[PBEsol on r²SCAN+rVV10 geometries] vacuum-separated HfO2 (111) slab containing 8 cation planes and constructed from the non-centrosymmetric orthorhombic structure (space group Pca2_1), polar axis along c, 4 O per surface replaced by 2 F each, per 45 Å² cell (remark: not checked against measurements; includes the effect of the field from its faces' net charge): excess energy per surface area (mean of both faces, relative to the crystal and free HF and H2O at 0 K) = -0.660 J/m², energy relative to the bulk monoclinic (P21/c) phase and free HF and H2O at 0 K = -55.7 meV per cation, energy change from the bare film (per O replaced by 2 F, taking up HF and giving off H2O, negative if favorable) = -1.537 eV
[PBEsol on r²SCAN+rVV10 geometries] vacuum-separated ZrO2 (011) slab containing 8 cation planes and constructed from the non-centrosymmetric orthorhombic structure (space group Pca2_1), polar c axis, 1×2 supercell, 1 F⁻ adsorbed on the positive surface and as many O replaced by F on the negative surface per 76 Å² cell (remark: not checked against measurements; includes the effect of the field from its faces' net charge; it may have no barrier to the lower form; only metastable): excess energy per surface area (mean of both faces, relative to the crystal and free HF and H2O at 0 K) = 1.166 J/m², energy relative to the bulk monoclinic (P21/c) phase and free HF and H2O at 0 K = 396.4 meV per cation